Computed values

We ran r2SCAN on Pd7SnSb2Te2 (#139) and found that its tellurium electric field gradient (V_zz) is -14.0 ×10²¹ V/m² and its η_Q(Te) is 0.00.
We ran r2SCAN on Cu3Rh3S8 (#166) and found that its rhodium electric field gradient (V_zz) is -4.39 ×10²¹ V/m² and its η_Q(Rh) is 0.11.
We ran r2SCAN on Zr3SnO (#63) and found that its tin electric field gradient (V_zz) is -6.82 ×10²¹ V/m², its η_Q(Sn) is 0.87, its oxygen electric field gradient (V_zz) is 1.88 ×10²¹ V/m², its η_Q(O) is 0.78, its absolute value of eQV_zz/h at the oxygen nucleus is 1.16 MHz and its highest O NQR frequency is 0.319 MHz.
When NbNiZn (#189) is calculated with r2SCAN, the niobium electric field gradient (V_zz) is -2.05 ×10²¹ V/m², the η_Q(Nb) is 0.34, the absolute value of eQV_zz/h at the niobium nucleus is 15.9 MHz, the highest Nb NQR frequency is 2.62 MHz, the zinc electric field gradient (V_zz) is 2.43 ×10²¹ V/m² and the η_Q(Zn) is 0.91.
We ran r2SCAN+rVV10 on BaZnAs2 (I4/mmm) and found that its barium electric field gradient (V_zz) is -3.98 ×10²¹ V/m², its η_Q(Ba) is 0.00, its absolute value of eQV_zz/h at the barium nucleus is 22.7 MHz, its highest Ba NQR frequency is 11.4 MHz, its zinc electric field gradient (V_zz) is -0.91 ×10²¹ V/m² and its η_Q(Zn) is 0.00.
We ran r2SCAN on Ca2Ni3ZnGe4 (#115) and found that its calcium electric field gradient (V_zz) is 1.18 ×10²¹ V/m², its η_Q(Ca) is 0.45, its absolute value of eQV_zz/h at the calcium nucleus is 1.16 MHz, its highest Ca NQR frequency is 0.244 MHz, its zinc electric field gradient (V_zz) is -0.22 ×10²¹ V/m² and its η_Q(Zn) is 0.00.
We ran r2SCAN on Y10Ge3Sb3 (#189) and found that its germanium electric field gradient (V_zz) is 6.45 ×10²¹ V/m², its η_Q(Ge) is 0.15, its absolute value of eQV_zz/h at the germanium nucleus is 30.6 MHz, its highest Ge NQR frequency is 5.09 MHz, its antimony electric field gradient (V_zz) is 9.11 ×10²¹ V/m² and its η_Q(Sb) is 0.22.
We ran r2SCAN+rVV10 on Rb2KSbCl6 (P21/c) and found that its rubidium electric field gradient (V_zz) is -1.82 ×10²¹ V/m², its η_Q(Rb) is 0.44, its absolute value of eQV_zz/h at the rubidium nucleus is 5.89 MHz, its highest Rb NQR frequency is 3.03 MHz, its potassium electric field gradient (V_zz) is 0.57 ×10²¹ V/m² and its η_Q(K) is 0.35.
When Ba2Rh4BiSb3 (#115) is calculated with r2SCAN, the barium electric field gradient (V_zz) is 2.12 ×10²¹ V/m², the η_Q(Ba) is 0.39, the absolute value of eQV_zz/h at the barium nucleus is 12.1 MHz, the highest Ba NQR frequency is 6.20 MHz, the bismuth electric field gradient (V_zz) is -49.8 ×10²¹ V/m² and the η_Q(Bi) is 0.00.
When Y2Mg3In (#69) is calculated with r2SCAN, the indium electric field gradient (V_zz) is 8.80 ×10²¹ V/m², the η_Q(In) is 0.30, the absolute value of eQV_zz/h at the indium nucleus is 164 MHz and the highest In NQR frequency is 27.2 MHz.
We ran r2SCAN on GaHfS (#129) and found that its gallium electric field gradient (V_zz) is -10.9 ×10²¹ V/m², its η_Q(Ga) is 0.00, its absolute value of eQV_zz/h at the gallium nucleus is 45.1 MHz, its highest Ga NQR frequency is 22.5 MHz, its hafnium electric field gradient (V_zz) is -5.26 ×10²¹ V/m² and its η_Q(Hf) is 0.00.
When CaRh3B2 (#191) is calculated with r2SCAN, the calcium electric field gradient (V_zz) is 5.57 ×10²¹ V/m², the η_Q(Ca) is 0.00, the absolute value of eQV_zz/h at the calcium nucleus is 5.49 MHz, the highest Ca NQR frequency is 1.18 MHz, the rhodium electric field gradient (V_zz) is 2.41 ×10²¹ V/m² and the η_Q(Rh) is 0.99.
We ran r2SCAN on Zr3Ru4Sn (#166) and found that its tin electric field gradient (V_zz) is 1.72 ×10²¹ V/m² and its η_Q(Sn) is 0.00.
We ran r2SCAN+rVV10 on C16H12BF4FeNO2 (#2) and found that its boron electric field gradient (V_zz) is 0.102 ×10²¹ V/m², its η_Q(B) is 0.83, its absolute value of eQV_zz/h at the boron nucleus is 0.100 MHz and its highest B NQR frequency is 0.055 MHz.
When CaLa5In6 (#65) is calculated with r2SCAN, the calcium electric field gradient (V_zz) is -0.26 ×10²¹ V/m², the η_Q(Ca) is 0.12, the absolute value of eQV_zz/h at the calcium nucleus is 0.255 MHz and the highest Ca NQR frequency is 0.055 MHz.
When K3GeF7 (#127) is calculated with r2SCAN, the germanium electric field gradient (V_zz) is 0.95 ×10²¹ V/m², the η_Q(Ge) is 0.09, the absolute value of eQV_zz/h at the germanium nucleus is 4.51 MHz and the highest Ge NQR frequency is 0.751 MHz.